{"formula": "ordered W0.5Mo0.5O2", "sg": "Cm", "case": "at 4 GPa", "xc": "rev-vdW-DF2", "remark": "doubtful", "average electron effective mass [mₑ]": 0.64}
{"formula": "Cd2Se3Zn", "sg": "Imm2", "case": "on the lattice of Cd2ZnS3", "xc": "GGA-PBE", "average electron effective mass [mₑ]": 0.09}